First-principles data

monoclinic potassium hexabromohafnate [#12]
functional: GGA-PBEsol
static k value: 9

tetragonal Br2 I2 K2 Mg1 [#139]
functional: GGA-PBEsol
static k value: 10